hexagonal NbMoRuC (niobium molybdenum ruthenium carbide) (P$\bar{6}$m2) by vdW-DF3-opt1 → DOS within ~0.2 eV of E$_F$ 0.618 states/eV per atom
LaPtAlSi2 (I4mm), (100) surface, 10.9 Å film by HSE06 → DOS within ~0.2 eV of E$_F$ 0.254 states/eV per atom
tetragonal MgY$_2$Ga$_2$ intermetallic (P4/mbm), (100) surface, 3.7 Å film by HSE06 → DOS within ~0.2 eV of E$_F$ 0.863 states/eV per atom
tetragonal NbFeNi$_2$ intermetallic (I4/mmm), (100) surface, 3.6 Å film by HSE06 → DOS within ~0.2 eV of E$_F$ 0.333 states/eV per atom, spin polarization P close to the Fermi level -33.01 %, largest atomic spin magnetic moment 3.069 μB
tetragonal ScZrRuGa intermetallic (P4mm), (110) surface, 11.5 Å film by HSE06 → DOS within ~0.2 eV of E$_F$ 0.533 states/eV per atom
Au$_3$Sb$_2$ (gold antimonide), (0001)-oriented slab, about 8 Å thick, with Ni for the outermost Au by HSE06 → DOS within ~0.2 eV of E$_F$ 0.590 states/eV per atom
Zr3MoAl2N2 (P3m1), (11-20) surface, 4.8 Å film by LDA → DOS within ~0.2 eV of E$_F$ 0.627 states/eV per atom
Pd2NiAu (R-3m), (11-20) surface, 6.9 Å film by HSE12s → DOS within ~0.2 eV of E$_F$ 0.261 states/eV per atom, spin polarization P close to the Fermi level 2.13 %, largest atomic spin magnetic moment 1.627 μB
tetragonal Pt$_2$AgZn$_2$ intermetallic (P4/mbm), (100) surface, 3.7 Å film by SCAN+rVV10 → DOS within ~0.2 eV of E$_F$ 0.357 states/eV per atom
tetragonal Fe$_2$Co intermetallic (I4/mmm), (110) surface, 7.9 Å film by HSE06 (remark: doubtful: the cells may be in different spin or electronic states, so their differences needn't come from the stated change) → DOS within ~0.2 eV of E$_F$ 0.339 states/eV per atom, spin polarization P close to the Fermi level -26.52 %, largest atomic spin magnetic moment 3.266 μB
tetragonal V$_2$Al$_3$ intermetallic (P4/m) by PBEsol → DOS within ~0.2 eV of E$_F$ 0.709 states/eV per atom, modulus of rigidity (Hill average) 79.45 GPa, Hill Young's modulus E$_H$ 200.7 GPa, single-crystal elastic constant C11 233.9 GPa, single-crystal elastic constant C12 78.80 GPa, single-crystal elastic constant C13 113.9 GPa
tetragonal Ti$_5$Se$_4$ (titanium selenide) (I4/m), (101) surface, 6.5 Å film by PBEsol → DOS within ~0.2 eV of E$_F$ 1.086 states/eV per atom